Task: estimate the DFT-PBE result for CuO₅Zn₄ [R3m, no. 160].
Answer: total magnetic moment per atom 0.05 μB per atom